Calculated properties

| Crystal | Space group | System | Method | Result |
|---|---|---|---|---|
| orthorhombic Ca$_{2}$Rh$_{4}$AlSi$_{3}$ (calcium rhodium aluminum silicide) | No. 21 | In on the Si site (InSi) (4-fold site), on 1 of 9 sublattice sites | MS-PBEl | D(E) averaged from about 0.4 eV below to about 0.4 eV above E$_{F}$ 0.410 states/eV per atom |
| monoclinic LaPbO$_{2}$Cl (010) | No. 11 | slab thickness = 8.2 Å | DFT (PBEsol) | conduction band minimum below the vacuum level 1.85 eV |
| aluminium selenide | - | slab cut parallel to the (110) plane, thickness ≈ 7 Å, Te substituted for the outermost Se | mBEEF | conduction band minimum below the vacuum level 3.63 eV |
| Ta11Nb | Cmmm | (010) surface, 13.9 Å film | r²SCAN+SOC | D(E) averaged from about 0.2 eV below to about 0.2 eV above E$_{F}$ 1.279 states/eV per atom |